| crystal | case | theory | remark | breaking N–N bond length in the transition state [Å] | imaginary frequency of the transition state (magnitude, rigid slab) [cm^-1] | total net Bader charge of the adsorbed species in the TS geometry [e] | ZPE correction to E_a,fwd [eV] |
|---|---|---|---|---|---|---|---|
| decomposition of surface-bound N2O to surface-bound NO and N on Mo(110) with 10.7 coadsorbed CO per nm² | A = 1.12 nm² | rev-vdW-DF2 | the barrier may be too high, as the path starts above the reactants' lowest state | 1.55 | 142 | -1.10 | -0.02 |